Calculated properties

| formula | symmetry | theory | density [g/cm³] | energy above competing phases [meV/atom] | cohesive energy [eV/atom] | states at Fermi level [per eV per atom] |
|---|---|---|---|---|---|---|
| Li$_3$U$_2$Sb$_3$ | P6$_3$/mcm | DFT (PBE) | 7.29 | 57 | 3.56 | 0.94 |
| LaCu4P3 | P4/nmm | r2SCAN meta-GGA | 6.57 | 3 | 4.27 | 0.143 |